Relaxed structures from a DFT study of a kink in the A step (close-packed, with a square microfacet) on the (111) surface of Co (Fm-3m); unreconstructed, from the vicinal (9 7 13) surface with kinks 6.1 Å apart and terraces 8.2 Å wide

They can include metastable forms, forms that only their symmetry keeps from distorting, and reference structures, such as a clean host or a free molecule. Many lattices were held, and may come from another functional.

A slab (23 Co atoms, net moment 38 μB), relaxed in PBEsol:
23
Lattice="2.4482 0 0 1.2241 8.027 0 0 0 23.6" pbc="T T F"
Co 2.448 1.516 6.099
Co 1.224 3.535 6.585
Co 2.448 5.591 7.086
Co 1.224 7.646 7.532
Co 1.224 1.679 8.108
Co 2.448 3.734 8.622
Co 1.224 5.781 9.141
Co 2.448 7.834 9.666
Co 2.448 1.868 10.235
Co 1.224 3.927 10.757
Co 2.448 5.982 11.271
Co 0 0 11.8
Co 1.224 2.045 12.329
Co 2.448 4.1 12.843
Co 1.224 6.159 13.365
Co 1.224 0.193 13.934
Co 2.448 2.246 14.459
Co 1.224 4.293 14.978
Co 2.448 6.348 15.492
Co 2.448 0.381 16.068
Co 1.224 2.436 16.514
Co 2.448 4.492 17.015
Co 1.224 6.511 17.501

A slab (4 Co atoms, net moment 6.6 μB), relaxed in PBEsol:
4
Lattice="2.4482 0 0 1.2241 2.1202 0 0 0 18" pbc="T T F"
Co 0 0 6.046
Co 1.224 0.707 7.972
Co 2.448 1.413 10.028
Co 0 0 11.954

A slab (5 Co atoms, net moment 8.3 μB), relaxed in PBEsol:
5
Lattice="2.4482 0 0 1.2241 2.1202 0 0 0 20" pbc="T T F"
Co 0 0 6.039
Co 1.224 0.707 7.981
Co 2.448 1.413 10
Co 0 0 12.019
Co 1.224 0.707 13.961

A slab (6 Co atoms, net moment 9.9 μB), relaxed in PBEsol:
6
Lattice="2.4482 0 0 1.2241 2.1202 0 0 0 22" pbc="T T F"
Co 0 0 6.044
Co 1.224 0.707 7.977
Co 2.448 1.413 10.014
Co 0 0 11.986
Co 1.224 0.707 14.023
Co 2.448 1.413 15.956

A slab (7 Co atoms, net moment 11.5 μB), relaxed in PBEsol:
7
Lattice="2.4482 0 0 1.2241 2.1202 0 0 0 24" pbc="T T F"
Co 0 0 6.04
Co 1.224 0.707 7.977
Co 2.448 1.413 10.007
Co 0 0 12
Co 1.224 0.707 13.993
Co 2.448 1.413 16.023
Co 0 0 17.96

A slab (8 Co atoms, net moment 13.1 μB), relaxed in PBEsol:
8
Lattice="2.4482 0 0 1.2241 2.1202 0 0 0 26" pbc="T T F"
Co 0 0 6.042
Co 1.224 0.707 7.977
Co 2.448 1.413 10.011
Co 0 0 11.993
Co 1.224 0.707 14.007
Co 2.448 1.413 15.989
Co 0 0 18.023
Co 1.224 0.707 19.958

A slab (10 Co atoms, net moment 16.3 μB), relaxed in PBEsol:
10
Lattice="2.4482 0 0 1.2241 2.1202 0 0 0 30" pbc="T T F"
Co 0 0 6.038
Co 1.224 0.707 7.974
Co 2.448 1.413 10.007
Co 0 0 11.993
Co 1.224 0.707 14.003
Co 2.448 1.413 15.997
Co 0 0 18.007
Co 1.224 0.707 19.993
Co 2.448 1.413 22.026
Co 0 0 23.962

A slab (12 Co atoms, net moment 19.6 μB), relaxed in PBEsol:
12
Lattice="2.4482 0 0 1.2241 2.1202 0 0 0 34" pbc="T T F"
Co 0 0 6.04
Co 1.224 0.707 7.976
Co 2.448 1.413 10.008
Co 0 0 11.994
Co 1.224 0.707 14.002
Co 2.448 1.413 15.997
Co 0 0 18.003
Co 1.224 0.707 19.998
Co 2.448 1.413 22.006
Co 0 0 23.992
Co 1.224 0.707 26.024
Co 2.448 1.413 27.96

A slab (13 Co atoms, net moment 21.2 μB), relaxed in PBEsol:
13
Lattice="2.4482 0 0 1.2241 2.1202 0 0 0 36" pbc="T T F"
Co 0 0 6.041
Co 1.224 0.707 7.976
Co 2.448 1.413 10.009
Co 0 0 11.995
Co 1.224 0.707 14.001
Co 2.448 1.413 15.999
Co 0 0 18
Co 1.224 0.707 20.001
Co 2.448 1.413 21.999
Co 0 0 24.005
Co 1.224 0.707 25.991
Co 2.448 1.413 28.024
Co 0 0 29.959

A slab (60 Co atoms, net moment 99.8 μB), relaxed in PBEsol:
60
Lattice="6.4774 0 0 1.388 8.0003 0 0 0 23.8" pbc="T T F"
Co 1.152 1.167 6.127
Co 5.323 1.927 6.314
Co 2.991 2.665 6.472
Co 0.689 3.438 6.669
Co 4.866 4.214 6.861
Co 2.546 4.979 7.038
Co 6.709 5.761 7.239
Co 4.391 6.532 7.424
Co 2.085 7.304 7.571
Co 4.868 0.082 7.744
Co 2.571 0.853 7.948
Co 6.713 1.639 8.208
Co 4.397 2.416 8.403
Co 2.084 3.198 8.595
Co 6.245 3.975 8.797
Co 3.933 4.748 8.98
Co 1.612 5.517 9.184
Co 5.771 6.296 9.386
Co 3.462 7.075 9.58
Co 7.629 7.845 9.776
Co 3.94 0.62 9.988
Co 1.63 1.396 10.197
Co 5.786 2.18 10.423
Co 3.476 2.954 10.618
Co 1.161 3.728 10.815
Co 5.327 4.515 11.01
Co 3.014 5.29 11.203
Co 7.172 6.068 11.4
Co 4.855 6.842 11.606
Co 2.548 7.62 11.801
Co 5.318 0.381 11.999
Co 3.011 1.158 12.194
Co 0.693 1.932 12.4
Co 4.852 2.71 12.597
Co 2.539 3.485 12.79
Co 6.705 4.272 12.985
Co 4.39 5.047 13.182
Co 2.079 5.82 13.377
Co 6.236 6.605 13.603
Co 3.925 7.38 13.812
Co 0.236 0.155 14.024
Co 4.403 0.925 14.22
Co 2.095 1.705 14.414
Co 6.253 2.484 14.616
Co 3.933 3.253 14.82
Co 1.62 4.025 15.003
Co 5.781 4.803 15.205
Co 3.468 5.585 15.397
Co 1.153 6.361 15.592
Co 5.294 7.147 15.852
Co 2.997 7.918 16.056
Co 5.781 0.697 16.229
Co 3.475 1.468 16.376
Co 1.156 2.24 16.561
Co 5.319 3.021 16.762
Co 3 3.787 16.939
Co 7.176 4.562 17.131
Co 4.874 5.336 17.328
Co 2.542 6.073 17.486
Co 6.714 6.833 17.673

A slab (17 Co atoms, net moment 28.3 μB), relaxed in PBEsol:
17
Lattice="2.4482 0 0 1.2241 8.027 0 0 0 20.4" pbc="T T F"
Co 1.224 7.683 6.08
Co 1.224 1.676 6.584
Co 2.448 3.726 7.077
Co 1.224 5.78 7.512
Co 2.448 7.84 8.088
Co 2.448 1.869 8.627
Co 1.224 3.91 9.129
Co 2.448 5.957 9.63
Co 0 0 10.2
Co 1.224 2.07 10.77
Co 2.448 4.117 11.271
Co 1.224 6.158 11.773
Co 1.224 0.187 12.312
Co 2.448 2.247 12.888
Co 1.224 4.301 13.323
Co 2.448 6.351 13.816
Co 2.448 0.344 14.32

A slab (46 Co atoms, net moment 77.2 μB), relaxed in PBEsol:
46
Lattice="6.4774 0 0 1.388 8.0003 0 0 0 21" pbc="T T F"
Co 4.398 6.592 6.126
Co 2.089 7.354 6.307
Co 4.845 0.087 6.473
Co 2.541 0.867 6.671
Co 6.715 1.644 6.863
Co 4.397 2.406 7.045
Co 2.086 3.187 7.244
Co 6.25 3.961 7.428
Co 3.946 4.73 7.573
Co 1.638 5.507 7.741
Co 5.814 6.283 7.954
Co 3.481 7.068 8.205
Co 7.643 7.847 8.401
Co 3.943 0.629 8.597
Co 1.62 1.4 8.804
Co 5.788 2.177 8.989
Co 3.467 2.944 9.19
Co 1.155 3.718 9.387
Co 5.317 4.497 9.576
Co 3.004 5.271 9.763
Co 7.18 6.04 9.972
Co 4.868 6.824 10.182
Co 2.546 7.616 10.403
Co 5.319 0.384 10.597
Co 2.997 1.176 10.818
Co 0.685 1.96 11.028
Co 4.861 2.73 11.237
Co 2.549 3.504 11.424
Co 6.71 4.282 11.613
Co 4.399 5.056 11.81
Co 2.077 5.823 12.011
Co 6.245 6.6 12.196
Co 3.922 7.371 12.403
Co 0.223 0.153 12.599
Co 4.384 0.932 12.795
Co 2.051 1.717 13.046
Co 6.228 2.493 13.259
Co 3.919 3.27 13.427
Co 1.615 4.039 13.572
Co 5.78 4.813 13.756
Co 3.469 5.594 13.955
Co 1.15 6.356 14.137
Co 5.324 7.133 14.329
Co 3.021 7.913 14.527
Co 5.776 0.646 14.693
Co 3.468 1.408 14.874
